1. AgBiF₄ [P4/mmm], (101) facet, 6.5 Å film: vdW-DF3-opt2 VBM depth below vacuum 6.66 eV
2. BiF₂Cl [Cmcm], (001) facet, 14.3 Å film: optB86b-vdW VBM depth below vacuum 8.14 eV
3. Cs₂PoI₆ [Fm-3m], (111) facet, 20.3 Å film: TM VBM depth below vacuum 5.76 eV
4. GeSi₂ [I4₁/amd], (100) facet, 7.8 Å film, hydrogen-capped: DFT (PBEsol) VBM depth below vacuum 4.60 eV